Calculated properties

## L12 Ni₃Fe (Pm-3m, No. 221), ε_biax = -4.5% in the (001) plane, all other strains zero
DFT-PBE results
net magnetic moment μ: 1.16 μB per atom
lab value: unstrained Fe0.25Ni0.75 (Pm-3m): saturation moment per atom 1.22 μB (single crystal, 300 K, atomically ordered, volume magnetization)

## Cu1 Ga1 O2 (P3m1, No. 156), at 4 GPa
DFT-PBE results
net magnetic moment μ: 0.03 μB per atom

## MnB2VO6 (R-3), +2.25% shear strain between [11-20] and [1-100]
DFT-PBEsol results
net magnetic moment μ: 0.60 μB per atom

## O6 Ru1 Sr2 Zr1 (I4/m, No. 87)
DFT (LDA) results
net magnetic moment μ: 0.20 μB per atom

## Ca1 Cl5 Ti1 (C2/c, No. 15), +0.75% [001] uniaxial strain
DFT-PBEsol results
net magnetic moment μ: 0.14 μB per atom

## Mn2 Na14 O9 (P-3, No. 147)
DFT-r2SCAN results
net magnetic moment μ: 0.40 μB per atom

## olivine MgCoSiO₄
DFT-r2SCAN results
net magnetic moment μ: 0.00 μB per atom

## Ca2 F14 Mn3 Sr2 (P-62m, No. 189)
DFT-r2SCAN results
net magnetic moment μ: 0.24 μB per atom

## FePS3 (C2/m), -2.4% biaxial strain in the (001) plane
optB88-vdW results
remark: not the ground state
net magnetic moment μ: 0.00 μB per atom

## Cr1 H2 (Fm-3m, No. 225)
DFT-r2SCAN results
remark: not the ground state
net magnetic moment μ: 1.07 μB per atom

## Cr1 N6 Nb3 Ti2 (P3m1, No. 156)
DFT-r2SCAN results
net magnetic moment μ: 0.20 μB per atom

## Co5 Ge6 Hf1 Ni1 (Cmm2, No. 35), at 10 GPa
vdW-DF-cx results
net magnetic moment μ: 0.00 μB per atom